First-principles data

K₄Np₃PuSe₈ [R3̄m]; r²SCAN+rVV10; average Bader charge of K 0.80 e; average Bader charge of Np 1.80 e; average Bader charge of Pu 1.72 e; average Bader charge of Se -1.29 e
Na₂ZrTe₂Se [C2/m]; r²SCAN+rVV10; average Bader charge of Na 0.85 e; average Bader charge of Zr 1.95 e; average Bader charge of Te -1.19 e; average Bader charge of Se -1.27 e
NdRh₂Ge₂ [I4/mmm]; DFT (r2SCAN); average Bader charge of Nd 1.61 e; average Bader charge of Rh -0.65 e; average Bader charge of Ge -0.15 e
GdTl3 [Pm-3m]; DFT (r2SCAN); average Bader charge of Gd 1.42 e; average Bader charge of Tl -0.47 e
BaPd₆Au₆ [Immm]; DFT (r2SCAN); average Bader charge of Ba 1.37 e; average Bader charge of Pd -0.06 e; average Bader charge of Au -0.17 e
MgMnPt₂ [P4/mmm]; DFT (r2SCAN); average Bader charge of Mg 1.63 e; average Bader charge of Mn 0.91 e; average Bader charge of Pt -1.27 e
Hf2Mn [Cmcm]; DFT (r2SCAN); average Bader charge of Hf 0.34 e; average Bader charge of Mn -0.69 e
Rh₅Ge₂As [Pbam]; DFT (r2SCAN); average Bader charge of Rh -0.24 e; average Bader charge of Ge 0.49 e; average Bader charge of As 0.21 e
C₁₈H₁₅BrNO₃P [P1̄]; r²SCAN+rVV10; average Bader charge of C 0.04 e; average Bader charge of H 0.10 e; average Bader charge of P 3.80 e; average Bader charge of O -1.45 e; average Bader charge of N -1.68 e; average Bader charge of Br -0.09 e
Ag(NH3)I [P21/m]; r²SCAN+rVV10; average Bader charge of Ag 0.40 e; average Bader charge of N -1.14 e; average Bader charge of H 0.41 e; average Bader charge of I -0.48 e
ordered CaZn₂Ga₀.₅Al₁.₅ [P4̄m2]; DFT (r2SCAN); average Bader charge of Ca 1.37 e; average Bader charge of Zn -1.08 e; average Bader charge of Ga -0.43 e; average Bader charge of Al 0.67 e
ordered Ge₀.₄₃₇₅Si₀.₅₆₂₅ [Pm]; DFT (r2SCAN); average Bader charge of Ge -0.21 e; average Bader charge of Si 0.16 e
LiAc₆Si₂S₁₄ [P3]; r²SCAN+rVV10; average Bader charge of Li 0.90 e; average Bader charge of Ac 2.10 e; average Bader charge of Si 2.71 e; average Bader charge of S -1.35 e
ScNiPdSi₃ [I4/mmm]; DFT (r2SCAN); average Bader charge of Sc 1.62 e; average Bader charge of Ni -1.24 e; average Bader charge of Pd -0.77 e; average Bader charge of Si 0.13 e
RbEuBr3 [I4/mcm]; r²SCAN+rVV10; average Bader charge of Rb 0.88 e; average Bader charge of Eu 1.52 e; average Bader charge of Br -0.80 e
LaCoGe₂ [Cmcm]; DFT (r2SCAN); average Bader charge of La 1.51 e; average Bader charge of Co -0.35 e; average Bader charge of Ge -0.58 e